Calculated properties

r2SCAN+D3(BJ) gives MoReS₂Se₂ (Pm) a mean atomic volume of 19.1 Å^3/atom.
r²SCAN gives Rh₃Cu (P6̄m2) a mean atomic volume of 13.3 Å^3/atom.
r²SCAN gives Nb₈Ni₃Pt (C2/m) a mean atomic volume of 15.8 Å^3/atom.
HSE06+D3(BJ) predicts that Ag₂IrBr₆ (R3̄) has a mean atomic volume of 24.9 Å^3/atom.
r²SCAN gives La₂Pt₂Ga₃Ge₃ (C2) a mean atomic volume of 20.1 Å^3/atom.
MACE-MPA-0 (machine-learned potential) gives CoNi₄ (I4/m) a mean atomic volume of 11.0 Å^3/atom.
r²SCAN gives K₂HgSnTe₄ (I4̄2m) a mean atomic volume of 35.2 Å^3/atom.
SevenNet-l3i5 (machine-learned potential) predicts that Sc2BiSbO8 (Cmmm) has a mean atomic volume of 12.8 Å^3/atom.